Computed values

At the GGA-PBEsol level, substitutional tantalum on the neptunium site in B1 NpTe (substituted fraction x = 1/16) shows a density of states N(E) averaged over approximately E<sub>F</sub> ± 0.4 eV of 3.182 states/eV per atom, a spin polarization near E<sub>F</sub> of 84.78 %, a total spin moment per cell of 65.79 Bohr magnetons and a highest spin magnetic moment among all atomic sites of 3.924 Bohr magnetons.